Simulation summary

DFT-PBEsol run on tetragonal HfTa2C3 (space group I4/mmm, tetragonal), +1.6% uniaxial deformation along [100] finished: computed band-gap energy = 0.00 eV
hybrid DFT (HSE06) run on cubic MnTe2 (space group Pa-3, cubic), in the RuTe2 lattice finished: computed band-gap energy = 0.00 eV
DFT-PBE run on cubic Y4Sb2S3 (space group P-43m, cubic) (remark: doubtful: the gap is so narrow that the bands may be crossed or inverted) finished: computed band-gap energy = 0.04 eV
PBE0@PBE run on orthorhombic GeSi3O8 (space group Immm, orthorhombic) finished: computed band-gap energy = 6.66 eV